DFT results

SrC2-II [C2/c] by r2SCAN+rVV10 → formation energy per atom -0.14 eV per atom; vs experiment: SrC2 (tetragonal, I4/mmm): formation enthalpy = -84.5 kJ/mol (298 K)
ScHfTaNbC4 [P2/m] by r2SCAN → formation energy per atom -0.87 eV per atom
monoclinic Si2O3Se [C2] by r2SCAN+rVV10 → formation energy per atom -2.31 eV per atom
orthorhombic Ba4Al6O12(O2) [Cmc21] by r2SCAN → formation energy per atom -3.15 eV per atom
monoclinic CuSi2O5 [C2/m] by r2SCAN+U+rVV10 → formation energy per atom -2.46 eV per atom
rock-salt SnSe [Fm-3m] by PBEsol → formation energy per atom -0.43 eV per atom; vs experiment: SnSe (Pnma): formation enthalpy = -92 kJ/mol (298 K)
KLiGe2O5 [P21/c] by HSE06 → formation energy per atom -1.88 eV per atom
orthorhombic Ni2PtGa3 [Cmmm] by PBEsol → formation energy per atom -0.49 eV per atom
tetragonal CuIn2AsTe2 [I-4m2] by r2SCAN+rVV10 → formation energy per atom -0.34 eV per atom
WPd12 [Im-3] by r2SCAN → formation energy per atom -0.01 eV per atom
Hf3Ti [P63/mmc] by r2SCAN → formation energy per atom 0.03 eV per atom
SrHfSb2 [R-3m] by r2SCAN → formation energy per atom -0.93 eV per atom
tetragonal YBi2O4Cl [P4/mmm] by r2SCAN+U → formation energy per atom -2.31 eV per atom
monoclinic Eu4ZrN4 [C2/c] by r2SCAN → formation energy per atom -1.29 eV per atom
cubic In4SnS4 [Pa-3] by HSEsol → formation energy per atom -0.60 eV per atom
rhombohedral Tl7Ru8O28 [R-3m] by r2SCAN → formation energy per atom -1.01 eV per atom
Sc5Ir2O12 [C2/m] by PBE0 → formation energy per atom -2.62 eV per atom
tetragonal Mg2SnSiAs4 [I-4] by r2SCAN+rVV10 → formation energy per atom -0.40 eV per atom
monoclinic AgGa15O16F16 [C2], nonmagnetic calculation by r2SCAN+rVV10 → formation energy per atom -2.35 eV per atom
orthorhombic ordered CdTe0.25Se0.75 [Pmm2] by r2SCAN+rVV10 → formation energy per atom -0.67 eV per atom
Ag8Cu7InAl16S32 [Cm] by r2SCANh → formation energy per atom -0.92 eV per atom
rhombohedral Ba2Nd2Bi3 [R-3m] by r2SCAN+rVV10 → formation energy per atom -1.03 eV per atom
trigonal RbCu3Te2 [P-3m1] by r2SCAN → formation energy per atom -0.32 eV per atom
tetragonal Li2Al2GeTe6 [I-42d] by r2SCAN+rVV10 → formation energy per atom -0.23 eV per atom